DFT results

Task: estimate the LAK ΔSCF on r2SCAN geometries result for the metal atom (of those within 4 Å) whose 1s level changes most at interstitial H (charge +1) in amorphous In-Ga oxide (In:Ga = 1:2) (remark: not checked against measurements; a learned potential made the glass; without the cell's charged background, about 0.2 eV higher per unit of positive charge; some sites include a lasting rearrangement of the glass).
Answer: mean Ga 2p core-level binding-energy shift over 7 Ga sites (relative to the Ga mean in the defect-free film) 0.19 eV, minimum Ga 2p core-level binding-energy shift over 7 Ga sites (relative to the Ga mean in the defect-free film) -0.14 eV and highest Ga 2p core-level shift among 7 Ga sites, relative to the mean Ga 2p binding energy of the defect-free film 0.41 eV

Task: estimate the PBEsol with a finer k-mesh on r2SCAN+rVV10 geometries result for the Ag(110)/w-AlN(0001)/Ag(110) capacitor in short circuit (tFE = 8 cation layers, Ag (FCC) strained to match the FE, single domain, abrupt metal/FE interfaces) (remark: the same calculation in HSE06 missed its lab check; the electrode is strained by up to 7.0%; an electrode reconstructed).
Answer: electron barrier Φe at the interface with negative bound polarization charge 3.44 eV, electron barrier height for polarization directed toward the interface 2.15 eV, hole barrier height for polarization directed away from the interface 0.74 eV and hole SBH at the interface on the head side of the polarization vector 2.03 eV

Q: What does RPBE//rev-vdW-DF2 give for cyclo[CCHCHCHCHCH] adsorbed on Al-terminated RuAl(100) precovered with 7.4 Al per nm² (1.07 nm² cell) (remark: the same calculation in rev-vdW-DF2 missed its lab check on clean surfaces)?
A: The E_form using CH4 gas and H2 gas as references is 7.56 eV and the adsorption energy difference from the bare surface (positive if weaker) is 0.32 eV.

Task: estimate the transition-state theory on optB88-vdW//r2SCAN+rVV10 result for the reaction O-H* + CoCp2 → O-Co(C5H5)* + CpH (CoCp2 = bis(cyclopentadienyl)cobalt) at a full inhibitor layer of acetic acid (bound by AcOH + OH* → C2H3O2* + H2O; 3.4 per nm²) on amorphous SiO2 with 4.1 OH per nm² (1.45 nm² cell, gas at 10 Pa) (remark: not checked against measurements; an unconfirmed saddle; one patch of a glass that a learned potential made; the slab has a lower form; with estimated vibrations).
Answer: log10 of the net rate per site in s⁻¹ at 150 °C, ignoring competing reactions -8.9, log10 of the net rate per site in s⁻¹ at 250 °C, ignoring competing reactions -7.4 and log10 of the net rate per site in s⁻¹ at 350 °C, ignoring competing reactions -6.4

Q: What does DFT (r2SCAN) give for the nitrogen-on-oxygen substitutional defect in amorphous indium-gallium-zinc oxide (In:Ga:Zn molar ratio of 1:4:1) (charge +1, as N bonded to an O, with O bonded to Ga at 1.94 Å, Ga at 2.24 Å, In at 2.25 Å, and N bonded to Ga at 1.87 Å, Ga at 1.91 Å) (remark: a learned potential made the glass)?
A: The O–N bond distance is 1.553 angstrom, the ω_max of the defect (harmonic, host fixed) is 796 1/cm, the Bader charge of that O is -0.96 e and the Bader charge of that N is -0.95 e.

Q: What does r2SCAN+rVV10 give for a 5-atom Co cluster on TiN(111) capped by 1 ML O occupying the N sites of the following layer (minimum-energy configuration found, non-reacted with the surface) (remark: this method missed its lab check; an idealized termination; the reference is hcp Co, though this method puts fcc lower)?
A: The formation energy per atom with respect to bulk metal is 1.84 eV.

Q: What does DFT (r2SCAN) give for an O atom (neighbours Ga at 1.81 Å (which has 3 O), Ga at 1.96 Å (5 O), In at 2.19 Å (5 O); 3.11 Å from the defect) at an O vacancy (charge +1; the missing O was bonded to 1 In and 2 Ga; nearest metals Ga at 1.8 Å, Ga at 1.9 Å, In at 2.3 Å, In at 3.5 Å and Ga at 3.6 Å) in indium gallium oxide (amorphous, 1 In per 1 Ga) (remark: not checked against measurements; a learned potential made the glass; this form is never the stable one in HSE06)?
A: The A_iso(¹⁷O) is -36.9 MHz, the principal ¹⁷O HFCC (smallest in magnitude) is -26.9 MHz, the intermediate-magnitude principal value of the ¹⁷O hyperfine tensor is -27.4 MHz and the largest-magnitude principal value of the ¹⁷O hyperfine tensor is -56.3 MHz.

Task: estimate the transition-state theory on rev-vdW-DF2//r2SCAN+rVV10 result for the reaction Si-H* + GeCl4 → Si-Cl* + GeHCl3 on Si(100)-(2×1) with H-Si-Si-H surface dimers (one H per dimer atom) (at a gas pressure of 10 Pa, in a 1.18 nm² simulation cell) (remark: this method missed its lab check on sticking probabilities).
Answer: log10 of the net rate per site in s⁻¹ at 150 °C, ignoring competing reactions -10.7, log10 of the net rate per site in s⁻¹ at 250 °C, ignoring competing reactions -8.6, log10 of the net rate per site in s⁻¹ at 350 °C, ignoring competing reactions -7.1 and log10 of the net rate per site in s⁻¹ at 450 °C, ignoring competing reactions -6.0

Q: What does TASK on r2SCAN geometries give for Ge:Ga (Fd-3m, [Ga] = 3.4×10²⁰ cm⁻³, 0.781% of Ge sites) (periodic arrangement of neutral dopant atoms, undoped bulk r2SCAN cell dimensions, without spin-orbit coupling, E_CBM evaluated at L) (remark: the same calculation in HSE06 missed its lab check)?
A: The shift of the absorption onset to higher energy on adding as many holes to the rigid bands of the undoped host is 0.450 eV, the m_opt (pristine host, rigid-band model, equal hole density) is 0.249 m₀ and the unscreened plasmon energy of the undoped host at matched hole density in the rigid-band approximation (RBA) is 1.38 eV.

Q: What does ωB97X-D3(BJ) give for gaseous MoO(cyclo[NSiH2NHSiH2])(OH)Br2?
A: The μ_tot is 3.94 D.

Q: What does RPBE//r2SCAN+rVV10 give for the reaction HCl(g) → Cl(surface) + 1/2 H2(g) on Ru(0001) slab, initially bare, with Cl surface coverage of 15.9 atoms per square nanometre (0.76 nm² surface cell) (remark: r2SCAN+rVV10 missed its lab check; a rebuilt layer, which a real surface needn't reach)?
A: The cumulative average reaction energy up to this coverage, starting from zero is 0.03 eV.

Task: estimate the DFT (r2SCAN) result for an interstitial H atom in MgO (charge +1, C3v symmetry, local vibrational mode: the 2nd highest of 2, a bend or wag of H across its bond to O, 2-fold degenerate).
Answer: harmonic vibrational wavenumber 1117 1/cm and harmonic LVM frequency ω after D-for-H substitution at the defect 826 1/cm

Q: What does optB88-vdW//r2SCAN+rVV10 give for an inhibitor layer of trimethoxy(propyl)silane (bound by Si(nPr)(OMe)3 → SiC5H13O2* + CH3O*) on amorphous MoO3, OH coverage 4.1 nm⁻² (native MoOx model) (1.46 nm² supercell) (remark: r2SCAN+rVV10 missed its lab check on layers' densities and losses; not fully relaxed; one patch of a glass that a learned potential made; the reference surface relaxed to a lower form)?
A: The reaction energy per added molecule from 0.7 to 1.4 per nm² is -1.39 eV and the reaction energy per added molecule from 1.4 to 2 per nm² is -0.55 eV.

Q: What does r2SCAN+rVV10 give for Si-doped rutile TiO2 (1 Si replacing Ti in 8 formula units) (epitaxial (001) film, -2% in-plane biaxial strain, C2/m symmetry) (remark: not checked against measurements)?
A: The elastic strain energy relative to the stress-free state is 29.0 meV per formula unit and the average in-plane stress σ_avg (> 0 for tension) is -8.1 GPa.

Q: What does HSE06 on r2SCAN+rVV10 geometries give for rock salt AlN with Zn on 4.17% of the cation sites and Hf on 4.17% of the cation sites (stress-free, one quasi-random Al44Zn2Hf2N48 cell) (remark: the same calculation in r2SCAN+rVV10 missed its lab check)?
A: The total energy relative to the wurtzite structure is 301.6 meV per formula unit.

Task: estimate the rev-vdW-DF2 result for the reaction COOH* → CO2* + H* on Si-terminated NbSi2(10-12) (remark: this method missed its lab check).
Answer: activation energy (Ea) relative to the adsorbed reactant state 0.78 eV

Q: What does RPBE//rev-vdW-DF2 give for OH adsorbed on the Mo(110) surface at an ethylbenzene precoverage of 1.7 nm⁻² (1.75 nm² cell, PhEt: ethylbenzene) (remark: the same calculation in rev-vdW-DF2 missed its lab check on clean surfaces; the search may have missed a lower arrangement of the layer)?
A: The E_form using H2O gas and H2 gas as references is -0.58 eV.

Q: What does r2SCAN+rVV10 give for the reaction Si-C + NH3 → Si-NH2 + H-C of one molecule with one Si-C bond in amorphous SiOCN with 11% H (modelled as Si40O40N18C10H14) (at one 1.84 Å bond picked as typical, with the attacked Si bonded to 1 O and 3 C, and the leaving C to 2 H and 2 Si at angles of 105°, 109° and 114° to the bond, in the product) (remark: the glass is a bond-switching model)?
A: The d(Si–C) between the attacked and leaving atoms is 3.35 angstrom, the distance of the molecule's nitrogen atom from the attacked silicon atom is 1.70 angstrom, the distance between the N of the molecule and the transferred H is 2.59 angstrom and the C···H distance (leaving atom to transferred atom) is 1.09 angstrom.

Task: estimate the harmonic transition-state theory on rev-vdW-DF2 result for CH2NCH2 dissociation into CH2N and CH2 on the Si-terminated (011) surface of PtSi (lattice axes b < a < c) (remark: this method missed its lab check on barriers).
Answer: base-10 logarithm of the forward reaction rate constant in s⁻¹ at 200 °C 4.4, base-10 logarithm of the forward reaction rate constant in s⁻¹ at 300 °C 6.0, base-10 logarithm of the forward reaction rate constant in s⁻¹ at 400 °C 7.2 and log10 of the reverse reaction rate per site in s⁻¹ at unit coverages and 300 °C 4.9

Task: estimate the transition-state theory on rev-vdW-DF2//r2SCAN+rVV10 result for bis(cyclopentadienyl)ruthenium adsorbed on (0001)-oriented 4H-SiC whose topmost Si atoms each carry one chemisorbed H (0.98 nm² supercell) (remark: not checked against measurements; on the hexagonally stacked one of this polytype's two terraces).
Answer: log10[k_des,mol (s⁻¹)] at 150 °C 12.8

Q: What does r2SCAN on r2SCAN+rVV10 geometries give for a surface Ir atom (bonded to 9 Ir, and to Cl of the adsorbate; level with the adsorbate-free surface's top heavy atom; one of 4 alike) beside reacted WOCl4 (split into Cl3OW (on Ir) and Cl (on Ir)) on bare Ir(111) slab (areal coverage of 0.98 per square nanometer) (remark: other products may be lower)?
A: The Q_Bader of Ir (ground state) is 0.05 e, the q_Bader(Ir) with the core hole (hole charge included) is -0.11 e and the initial-state ΔBE(Ir 4f7/2) range across like atoms (max − min) is 0.09 eV.

Task: estimate the hybrid DFT (HSE06) result for Sr on Si's site in zinc-blende GeSi in F-43m (with the pure elements as reservoirs) (remark: not converged with the cell's size; not checked against measurements).
Answer: formation energy for EF in the middle of the band gap 2.83 eV, favored charge state for the Fermi level at the gap center 0.00 e, formation energy at the VBM for charge state +1 2.59 eV, formation energy at the VBM for charge state 0 2.83 eV, formation energy at the VBM for charge state -1 3.46 eV and formation energy at the VBM for charge state -2 4.27 eV

Task: estimate the HISS result for an O vacancy–N complex near the amorphous Al2O3/bixbyite In2O3(001) interface (in the amorphous Al2O3, 1.2 Å away from interface 1) (remark: one site in one model; a lower structure may be missing; not checked against measurements).
Answer: energy gain on capture of a free N atom (positive if bound) without change of the charge state +2 1.06 eV, binding energy with respect to free atomic nitrogen (positive if bound) for EF at the valence band edge of bixbyite-type In2O3 2.91 eV, binding energy with respect to free atomic nitrogen for a mid-gap Fermi level in bixbyite-type In2O3 (positive means favourable) 1.14 eV and Eb vs. free N atom (EF = Ec of bixbyite In2O3, > 0 if bound) 3.48 eV

Q: What does a collision-limit estimate on ωB97M(2)//PBE0-D3(BJ) with Lindemann falloff give for the gas-phase reaction CH3C(O)CHCCH2 → CH3CO + CH2CCH (remark: not checked against measurements)?
A: The log10 of the upper limit to the rate constant in s⁻¹ at 300 °C in 100 Pa of N2 is -9.5.